r²SCAN predicts that Ni5ZnAl2 [Cmmm] has a compression modulus of 188 GPa.

r2SCAN+rVV10 gives WMo₃Te₄S₄ [P-6m2] a compression modulus of 50 GPa.